{"formula": "am-InGaZnO4", "case": "O atom (bonded to 1 Ga and 3 Zn; 3.20 Å from the defect) at an O vacancy holding one H (charge -1; as H on metal; the missing O was bonded to 1 In, 1 Ga and 2 Zn; nearest metals Zn at 1.9 Å, Zn at 2.1 Å, In at 2.7 Å, Ga at 2.7 Å and Zn at 3.1 Å)", "xc": "r2SCAN meta-GGA", "remark": "not checked against measurements; a learned potential made the glass; metals trap two of the electrons, and in HSE06 such forms are almost never as stable as charge +1; without the cell's charged background, about 0.2 eV higher per unit of positive charge; with the core hole its sign may differ", "initial-state chemical shift of the O 1s binding energy from its mean in the defect-free film [eV]": 0.49, "initial-state ΔBE(O 1s) vs. the same atom without the defect [eV]": 0.03}
{"formula": "a-In-Zn-O (cation ratio In:Zn = 1:2)", "case": "O atom (bonded to 4 In; 2.78 Å from the defect) at an O vacancy holding one H (charge +1; as H on metal; the missing O was bonded to 1 In and 3 Zn; nearest metals Zn at 1.6 Å, Zn at 2.3 Å, In at 2.3 Å, Zn at 2.9 Å and Zn at 3.6 Å)", "xc": "r2SCAN meta-GGA", "remark": "not checked against measurements; a learned potential made the glass; includes a lasting rearrangement of the glass; without the cell's charged background, about 0.2 eV higher per unit of positive charge; with the core hole its sign may differ", "initial-state chemical shift of the O 1s binding energy from its mean in the defect-free film [eV]": -0.01, "initial-state ΔBE(O 1s) vs. the same atom without the defect [eV]": -0.16}
{"formula": "amorphous In-Ga-Zn oxide (In:Ga:Zn = 4:1:1)", "case": "O atom (bonded to 3 In and 1 Zn; 3.77 Å from the defect) at interstitial H (charge -1; as a hydroxyl; nearest metals In at 2.3 Å, Zn at 2.4 Å, In at 2.5 Å, Zn at 2.5 Å and In at 2.7 Å)", "xc": "r2SCAN meta-GGA", "remark": "not checked against measurements; a learned potential made the glass; it may ionize in a larger cell; metals trap two of the electrons, and in HSE06 such forms are almost never as stable as charge +1; without the cell's charged background, about 0.2 eV higher per unit of positive charge; with the core hole its sign may differ", "initial-state chemical shift of the O 1s binding energy from its mean in the defect-free film [eV]": -0.17, "initial-state ΔBE(O 1s) vs. the same atom without the defect [eV]": -0.03}
{"formula": "amorphous In-Ga-Zn-O (In:Ga:Zn = 5:1:6)", "case": "O atom (bonded to 3 In and 1 Zn; to 2 In and 2 Zn without the defect; 3.80 Å from the defect) at interstitial H (charge -1; as a hydroxyl; nearest metals Zn at 2.4 Å, In at 2.6 Å, In at 2.8 Å, In at 2.9 Å and In at 3.1 Å)", "xc": "r2SCAN meta-GGA", "remark": "not checked against measurements; a learned potential made the glass; metals trap two of the electrons, and in HSE06 such forms are almost never as stable as charge +1; includes a lasting rearrangement of the glass; without the cell's charged background, about 0.2 eV higher per unit of positive charge; with the core hole its sign may differ", "initial-state chemical shift of the O 1s binding energy from its mean in the defect-free film [eV]": -0.54, "initial-state ΔBE(O 1s) vs. the same atom without the defect [eV]": -0.81}
{"formula": "amorphous In-Ga-Zn-O (In:Ga:Zn = 1:2:1)", "case": "O atom (bonded to 3 Ga; 3.51 Å from the defect) at interstitial H (charge -1; as a hydroxyl; nearest metals Zn at 2.3 Å, Ga at 2.4 Å, Zn at 2.9 Å, In at 2.9 Å and Ga at 3.0 Å)", "xc": "r2SCAN meta-GGA", "remark": "not checked against measurements; a learned potential made the glass; metals trap two of the electrons, and in HSE06 such forms are almost never as stable as charge +1; includes a lasting rearrangement of the glass; without the cell's charged background, about 0.2 eV higher per unit of positive charge; with the core hole its sign may differ", "initial-state chemical shift of the O 1s binding energy from its mean in the defect-free film [eV]": 0.42, "initial-state ΔBE(O 1s) vs. the same atom without the defect [eV]": 0.28}
{"formula": "amorphous In-Ga-Zn-O (In:Ga:Zn = 1:3:6)", "case": "O atom (neighbours Ga at 1.83 Å (which has 4 O), Zn at 2.05 Å (4 O), Zn at 2.20 Å (4 O), In at 2.24 Å (5 O); 3.28 Å from the defect) at an O vacancy (charge +2; the missing O was bonded to 1 Ga and 3 Zn; nearest metals Zn at 2.1 Å, Zn at 2.4 Å, Ga at 2.5 Å, Ga at 2.9 Å and Zn at 3.2 Å)", "xc": "r2SCAN meta-GGA", "remark": "not checked against measurements; a learned potential made the glass; the structure isn't a minimum in HSE06; includes a lasting rearrangement of the glass; without the cell's charged background, about 0.2 eV higher per unit of positive charge; with the core hole its sign may differ", "initial-state chemical shift of the O 1s binding energy from its mean in the defect-free film [eV]": 0.27, "initial-state ΔBE(O 1s) vs. the same atom without the defect [eV]": 0.70}
{"formula": "a-In-Ga-O (cation ratio In:Ga = 1:1)", "case": "O atom (bonded to 1 In and 2 Ga; 3.90 Å from the defect) at an O vacancy (charge 0; the missing O was bonded to 2 In and 1 Ga; nearest metals In at 1.8 Å, In at 2.3 Å, Ga at 3.0 Å, Ga at 3.1 Å and Ga at 3.3 Å)", "xc": "r2SCAN meta-GGA", "remark": "not checked against measurements; a learned potential made the glass; with the core hole its sign may differ", "initial-state chemical shift of the O 1s binding energy from its mean in the defect-free film [eV]": 0.07, "initial-state ΔBE(O 1s) vs. the same atom without the defect [eV]": -0.31}
{"formula": "amorphous In-Ga-Zn oxide (In:Ga:Zn = 1:1:4)", "case": "O atom (bonded to 2 In and 2 Zn; 2.93 Å from the defect) at interstitial H (charge -1; as H on metal; nearest metals Zn at 1.7 Å, In at 1.9 Å, Zn at 2.5 Å, In at 2.9 Å and Zn at 3.2 Å)", "xc": "r2SCAN meta-GGA", "remark": "not checked against measurements; a learned potential made the glass; usually not the lowest form at this charge; without the cell's charged background, about 0.2 eV higher per unit of positive charge; with the core hole its sign may differ", "initial-state chemical shift of the O 1s binding energy from its mean in the defect-free film [eV]": -0.57, "initial-state ΔBE(O 1s) vs. the same atom without the defect [eV]": -0.20}
{"formula": "a-Ga-Zn-O (cation ratio Ga:Zn = 1:5)", "case": "O atom (of a hydroxyl; neighbours Zn at 1.93 Å (which has 4 O), Zn at 2.06 Å (4 O); H at 0.988 Å; 0.99 Å from the defect) at interstitial H (charge -1; as a hydroxyl; nearest metals Zn at 2.4 Å, Zn at 2.4 Å, Zn at 2.6 Å, Zn at 2.6 Å and Zn at 3.3 Å)", "xc": "r2SCAN meta-GGA", "remark": "not checked against measurements; a learned potential made the glass; it may ionize in a larger cell; metals trap two of the electrons, and in HSE06 such forms are almost never as stable as charge +1; includes a lasting rearrangement of the glass; without the cell's charged background, about 0.2 eV higher per unit of positive charge; with the core hole its sign may differ", "initial-state chemical shift of the O 1s binding energy from its mean in the defect-free film [eV]": 0.11, "initial-state ΔBE(O 1s) vs. the same atom without the defect [eV]": -0.52}
{"formula": "a-In-Zn-O (cation ratio In:Zn = 1:3)", "case": "O atom (bonded to 1 In and 3 Zn; 2.66 Å from the defect) at an O vacancy holding two H (charge 0; as two H on metals; the missing O was bonded to 3 In and 1 Zn; nearest metals In at 2.1 Å, Zn at 2.1 Å, In at 2.2 Å, In at 2.6 Å and Zn at 2.9 Å)", "xc": "r2SCAN meta-GGA", "remark": "not checked against measurements; a learned potential made the glass; with the core hole its sign may differ", "initial-state chemical shift of the O 1s binding energy from its mean in the defect-free film [eV]": -0.25, "initial-state ΔBE(O 1s) vs. the same atom without the defect [eV]": 0.11}
{"formula": "amorphous In-Ga-Zn-O (In:Ga:Zn = 2:1:1)", "case": "O atom (bonded to 1 In, 1 Ga and 2 Zn; 3.04 Å from the defect) at an O vacancy holding two H (charge 0; as two H on metals; the missing O was bonded to 1 In, 1 Ga and 1 Zn; nearest metals Zn at 1.5 Å, Ga at 2.0 Å, In at 2.2 Å, Ga at 2.8 Å and Zn at 3.7 Å)", "xc": "r2SCAN meta-GGA", "remark": "not checked against measurements; a learned potential made the glass; with the core hole its sign may differ", "initial-state chemical shift of the O 1s binding energy from its mean in the defect-free film [eV]": -0.24, "initial-state ΔBE(O 1s) vs. the same atom without the defect [eV]": 0.10}
{"formula": "amorphous In-Zn oxide (In:Zn = 1:5)", "case": "O atom (neighbours Zn at 1.94 Å (which has 4 O), Zn at 1.95 Å (4 O), Zn at 1.97 Å (3 O), Zn at 2.01 Å (3 O); 2.65 Å from the defect) at an O vacancy (charge 0; the missing O was bonded to 4 Zn; nearest metals Zn at 1.5 Å, Zn at 1.8 Å, Zn at 2.0 Å, Zn at 2.4 Å and Zn at 3.2 Å)", "xc": "r2SCAN meta-GGA", "remark": "not checked against measurements; a learned potential made the glass; with the core hole its sign may differ", "initial-state chemical shift of the O 1s binding energy from its mean in the defect-free film [eV]": 0.25, "initial-state ΔBE(O 1s) vs. the same atom without the defect [eV]": 0.18}